First-principles data

ZnMgGe in #129 | PBE | net moment 0.00 μB per atom
Pb2CsBr5 in #127 | r2SCAN+rVV10 | net moment 0.00 μB per atom
Cu3Mo2Cl9 in Cm | r2SCAN | net moment 0.00 μB per atom
GdRb3O3 in #63 | r2SCAN | net moment 0.00 μB per atom
Co8H in #225 | r2SCAN | net moment 1.61 μB per atom
PdNd2As2 in #194 | r2SCAN (remark: 4f moments left out) | net moment 0.00 μB per atom
Ni2ScP2 in #139 | r2SCAN | net moment 0.00 μB per atom
CrInCs2Cl6 in #65 | r2SCAN+U | net moment 0.00 μB per atom
GaRbF4 in #127 | HSEsol | net moment 0.00 μB per atom
Ni3MnKAs3 in #63 | r2SCAN+rVV10 | net moment 0.00 μB per atom
Os4CaKP4 in #65 | r2SCAN+rVV10 | net moment 0.00 μB per atom
SnSrS3 in #62 | r2SCAN+rVV10 | net moment 0.00 μB per atom
GaCoSr2O5 in #9 | r2SCAN | net moment 0.00 μB per atom
SnCoNaO4 in #91 | r2SCAN | net moment 0.00 μB per atom
Os3EuSi3 in #139 | r2SCAN | net moment 0.93 μB per atom
BaN3Cl in #11 | HSE06 | net moment 0.00 μB per atom
Hg7O6Cl2 in #5 | r2SCAN+D4 | net moment 0.00 μB per atom
ZrCdTlF7 in #63 | r2SCAN0 | net moment 0.00 μB per atom
Y2Ca2S5 in #83 | r2SCAN+rVV10 | net moment 0.00 μB per atom
2H-tungsten sulfide selenide in #186 | r2SCANh | net moment 0.00 μB per atom
LiNbO3 in C2/c | PBE | net moment 0.00 μB per atom
Zn2BaP2 in #164 | PBE | net moment 0.00 μB per atom
K2Pd3Se4 in Fddd | r2SCAN+rVV10 | net moment 0.00 μB per atom
Co4O11P2 in #2 | r2SCAN+U | net moment 0.00 μB per atom
Pt3CoKO8 in #166 | r2SCAN | net moment 0.00 μB per atom
AlGdSr2O5 in #46 | r2SCAN | net moment 0.00 μB per atom
CoCs3Br5 in #140 | r2SCAN+rVV10 (remark: the magnetic order is undecided) | net moment 0.33 μB per atom
plumbous bromide (PbBr2) in #14 | HSEsol | net moment 0.00 μB per atom
Mn2SiO5 in #15 | r2SCAN+U | net moment 1.00 μB per atom
Li4Sc2Nb2C3 in P-3m1 | r2SCAN | net moment 0.06 μB per atom
half-Heusler SnInLi | PBEsol | net moment 0.00 μB per atom
HfZrIr2Sn2 in P-6 | r2SCAN | net moment 0.00 μB per atom